aminated m-HfO₂(001) (3.8 μ-NH₂ and 3.8 μ-OH per nm²), reaction O-H* + MoO2Cl2 → O-MoO2Cl* + HCl at a full inhibitor layer of aniline (bound by aniline + NH2* → C6H6N* + NH3; 3.8 per nm²), less one molecule per cell,, in-plane cell area 1.06 nm² by HSE06-D3(BJ)//r²SCAN+rVV10 (remark: not checked against measurements; the slab has a lower form) -> reaction energy from the separated reactants to the separated products -0.79 eV
clean W(110) surface, reaction MoF6 → MoF5* + F* at a full inhibitor layer of butylphosphonic acid (bound by BuPO3H2 → PC4H10O3* + ½ H2; 5.4 per nm²), 10 Pa gas pressure, 1.48 nm² cell by transition-state theory on rev-vdW-DF2//r²SCAN+rVV10 (remark: not checked against measurements; each molecule is taken to wait as the bound ion; from a constrained structure, not a true saddle; the adsorbed precursor is ionized, so this holds only at about one per cell; the inhibitors move aside, over an unknown barrier; the top may be a constrained point on the way into the layer; with estimated vibrations) -> log10 k_fwd (k_fwd in s⁻¹, adsorbed reactant) at 400 °C -4.1
non-crystalline SiO₂ with 4.1 surface OH groups per square nanometer, HfCl4 adsorbed on a full inhibitor layer of (tert-butyl)(dimethylamino)dimethylsilane (bound by SiMe2(tBu)(NMe2) + H* → SiC6H15* + C2H7N; 2.1 per nm²), less one molecule per cell,, 10 Pa gas pressure, 1.45 nm² cell by transition-state theory on optB88-vdW//r²SCAN+rVV10 (remark: not checked against measurements; one patch of a glass that a learned potential made; the slab has a lower form; with estimated vibrations) -> log10 θeq of the intact molecule at 250 °C, neglecting reactions -2.5
clean Ru(0001) surface, HfCl4 adsorbed on a full inhibitor layer of 1,3-diisopropylimidazol-2-ylidene (bound by IiPr → C9H15N2* + ½ H2; 1.9 per nm²), in-plane cell area 1.57 nm² by transition-state theory on r²SCAN+rVV10 (remark: not checked against measurements; with estimated vibrations) -> Arrhenius parameter Ea of molecular desorption at 250 °C 0.38 eV, log10 of the pre-exponential for desorption of the adsorbed molecule without reaction, in s⁻¹, at 250 °C 16.5, log10(k_des/s⁻¹) for molecular desorption at 150 °C 11.9, log10(k_des/s⁻¹) for molecular desorption at 250 °C 12.8
TiN(100) (clean surface), reaction SiH3(NSi2H6) → SiH2(NSi2H6)* + H* at a full inhibitor layer of butanethiol (bound by BuSH → C4H9S* + ½ H2; 5.6 per nm²), less one molecule per cell,, 10 Pa gas pressure, 1.78 nm² cell by transition-state theory on optB88-vdW//r²SCAN+rVV10 (remark: not checked against measurements; its electronic state is in doubt; the reference layer relaxed to a lower form; with estimated vibrations) -> Arrhenius activation energy of the reaction from the adsorbed state at 250 °C 1.57 eV, log10 k_fwd (k_fwd in s⁻¹, adsorbed reactant) at 250 °C -6.7